Calculated properties

compound	space group	functional	result
TiS	Pmmn	DFT-HSE06	calculated bandgap 0.00 eV
CsPrO<sub>2</sub>	P6<sub>3</sub>/mmc, hexagonal	DFT-r2SCAN	shear modulus 35 GPa; modulus of elasticity 91 GPa
FeV<sub>3</sub>N<sub>4</sub>(11-23) surface	P6<sub>3</sub>/mmc, hexagonal	DFT-r2SCAN	surface energy per unit area 2.90 J/m^2
Cs<sub>8</sub>(SH)<sub>4</sub>(SeH)<sub>3</sub>F(110) surface	Pm, monoclinic	r2SCAN+rVV10	surface energy per unit area 0.24 J/m^2
ordered WTe<sub>0.25</sub>S<sub>1.75</sub>(0001) surface	R3m, rhombohedral	r2SCAN+D4	surface energy per unit area 0.16 J/m^2
Ni<sub>2</sub>PdGe<sub>2</sub>	P4/nmm, tetragonal	DFT-r2SCAN	magnetic moment 0.00 μB/atom
Sr<sub>2</sub>MnFe<sub>3</sub>As<sub>4</sub>(113) surface	P4<sub>2</sub>/mcm, tetragonal	DFT-r2SCAN	work function 3.69 eV
Bi<sub>16</sub>Ge<sub>2</sub>Si<sub>10</sub>O<sub>49</sub>	P1, triclinic	DFT-HSE06	average volume per atom 14.5 Å³/atom